Calculated properties

Q: What does PBE give for a neutral vacancy on the In sublattice in orthorhombic indium monochloride (Cmcm) (calculated in a cell of 24 atoms)?
A: The calculated largest spacing between adjacent energy levels near the Fermi level is 1.194 eV and the calculated E_LUMO − E_HOMO is 0.000 eV.

Task: estimate the PBE result for a two-dimensional crystal of MgCdCl4.
Answer: EA 3.8 eV

As measured, ZnGeAs2 (chalcopyrite, I-42d) has an electron affinity of 4.2 eV.
Q: What does r²SCAN give for the (11-20) surface of ZnGeAs2 (R3m) (4.0 Å film)?
A: The EA is 4.4 eV.

Q: What does PBEsol give for the (11-20) surface of Si2CGe (R3m) (6.7 Å film) (remark: doubtful: the cells may differ in a second way, such as a distortion that only some of them made, so their differences needn't come from the stated change)?
A: The surface energy σ is 0.7 J/m2.